Calculated properties

Mn$_{2}$NiAl$_{2}$B$_{2}$ (Cmmm, orthorhombic) by DFT-PBEsol => formation enthalpy -0.58 eV/atom
NaAg$_{3}$TiTe$_{4}$ (P$\bar{4}$3m, cubic) by DFT-HSE06 (remark: doubtful: it includes the strain energy of another functional's geometry) => formation enthalpy -0.58 eV/atom